Within r2SCAN+rVV10, the Pt(001)/tetragonal zirconia-type HfO2(001) interface is found to have an interlayer distance at the interface of 1.84 Å.
Cr(110) on LiCl(110) (rock salt structure) was studied in r2SCAN+rVV10, where its interlayer distance at the interface equals 2.29 Å.
Within r2SCAN+rVV10, the Ir(001)/CaO(001) interface is found to have an interlayer distance at the interface of 2.50 Å.
Within r2SCAN+rVV10, the Bi(0001)/PbF2(111) interface is found to have an interlayer distance at the interface of 2.76 Å.
Within r2SCAN+rVV10, Sn(100) on TiO2(100) (rutile structure) is found to have an interlayer distance at the interface of 2.51 Å.
the Pd(001)/YF3(010) interface was studied in r2SCAN+rVV10, where its interlayer distance at the interface equals 2.22 Å.
Within r2SCAN+rVV10, Cr(110) on ZrO2-ended BaZrO3(001) (cubic perovskite structure) is found to have an interlayer distance at the interface of 1.63 Å.
Within r2SCAN+rVV10, Cu(111) on CaO(001) (rock salt structure) is found to have an interlayer distance at the interface of 2.58 Å.
Ir(111) on Ga2O3(01−12) (corundum structure) was studied in r2SCAN+rVV10, where its interlayer distance at the interface equals 2.05 Å.
Within r2SCAN+rVV10, the Pt(111)/LiCl(110) interface is found to have an interlayer distance at the interface of 2.55 Å.
Within r2SCAN+rVV10, the Pb(111)/SrF2(111) interface is found to have an interlayer distance at the interface of 3.05 Å.
Within r2SCAN+rVV10, the Pd(111)/MgF2(110) interface is found to have an interlayer distance at the interface of 2.18 Å.
Co(0001) on Li2O(110) (antifluorite structure) was studied in r2SCAN+rVV10, where its interlayer distance at the interface equals 2.21 Å.
the AgMg(110)/HfC(110) interface was studied in r2SCAN+rVV10, where its interlayer distance at the interface equals 2.10 Å.
Within r2SCAN+rVV10, the W(110)/baddeleyite-type ZrO2(−111) interface is found to have an interlayer distance at the interface of 1.54 Å.
Within r2SCAN+rVV10, the Pd(001)/Ta2O5(100) interface is found to have an interlayer distance at the interface of 1.89 Å.
Within r2SCAN+rVV10, Ti(0001) on AlF3(01−12) (rhombohedral trifluoride structure) is found to have an interlayer distance at the interface of 1.33 Å.
Within r2SCAN+rVV10, the Pt(001)/HfSiO4(100) interface is found to have an interlayer distance at the interface of 1.80 Å.
Within r2SCAN+rVV10, the TiN(001)/YF3(111) interface is found to have an interlayer distance at the interface of 1.97 Å.
the Sn(100)/SnO(001) interface was studied in r2SCAN+rVV10, where its interlayer distance at the interface equals 3.26 Å.
Mo(110) on CaO(110) (rock salt structure) was studied in r2SCAN+rVV10, where its interlayer distance at the interface equals 2.27 Å.
Within r2SCAN+rVV10, the AgMg(110)/Li-terminated LiAlO2(101) interface is found to have an interlayer distance at the interface of 1.94 Å.
Mo(110) on BaO(110) (rock salt structure) was studied in r2SCAN+rVV10, where its interlayer distance at the interface equals 2.30 Å.
Within r2SCAN+rVV10, the Ni(111)/corundum-type Al2O3(11−20) interface is found to have an interlayer distance at the interface of 1.70 Å.
Within r2SCAN+rVV10, the Al3Sc(111)/SrF2(111) interface is found to have an interlayer distance at the interface of 2.05 Å.
Within r2SCAN+rVV10, the Pt(001)/baddeleyite-type ZrO2(001) interface is found to have an interlayer distance at the interface of 1.51 Å.
the Rh(001)/Ca-terminated CaSnO3(010) interface was studied in r2SCAN+rVV10, where its interlayer distance at the interface equals 2.23 Å.
Within r2SCAN+rVV10, the Pb(111)/rutile-type GeO2(101) interface is found to have an interlayer distance at the interface of 2.24 Å.
Within r2SCAN+rVV10, the Mo(110)/La2SiO5(100) interface is found to have an interlayer distance at the interface of 2.03 Å.
Within r2SCAN+rVV10, the Nb(110)/SrF2(110) interface is found to have an interlayer distance at the interface of 2.39 Å.
the Cu(111)/LaScO3(100) interface was studied in r2SCAN+rVV10, where its interlayer distance at the interface equals 1.80 Å.
Within r2SCAN+rVV10, Ni(111) on Li3PO4(110) (lithiophosphate structure) is found to have an interlayer distance at the interface of 2.36 Å.